Formula & Symmetry & System & Functional & Result & observed \\
\hline
Pt2Si & Immm & keeping the Cu2Si lattice & DFT (LDA) & softest optical mode frequency at q = 0 (negative if unstable) 126.2 cm-1 & - \\
CrB-type YSi & - & biaxially strained by +3% in the (100) plane & DFT (LDA) & softest optical mode frequency at q = 0 (negative if unstable) 148.9 cm-1 & - \\
BiNiLa & P6_3/mmc & keeping the LaNiSb lattice & DFT-PBEsol & softest optical mode frequency at q = 0 (negative if unstable) -73.59 cm-1 & - \\
HgCs2ClBr3 & Immm & - & DFT-PBEsol & softest optical mode frequency at q = 0 (negative if unstable) 29.07 cm-1; ⟨ε_∞⟩ 3.800; isotropically averaged refractive index n(λ → ∞) 1.950 & - \\
Pb4CGe3 & P3m1 & - & DFT (r2SCAN) & softest optical mode frequency at q = 0 (negative if unstable) 15.49 cm-1 & - \\
Ir2CuNi & I-4m2 & - & DFT-PBEsol & softest optical mode frequency at q = 0 (negative if unstable) 144.6 cm-1 & - \\
GeS & P3m1 & (0001)-plane biaxial strain: +2%, cell clamped out of plane & rev-vdW-DF2 & softest optical mode frequency at q = 0 (negative if unstable) 218.7 cm-1 & - \\
Ga2MgO4 & Cmcm & keeping the MgAl2O4 lattice & DFT (r2SCAN) & softest optical mode frequency at q = 0 (negative if unstable) 76.02 cm-1; ⟨ε_∞⟩ 3.634; isotropically averaged refractive index n(λ → ∞) 1.906 & unstrained Ga2MgO4 (spinel, Fd-3m): refractive index = 1.869 (single crystal, at 800 nm, ellipsometry) \\